Calculations on TiVO₄ (space group I4̄m2, no. 119) (input structure in space group I4̄m2) with DFT (PBE) yield a formation enthalpy of -2.68 eV/atom.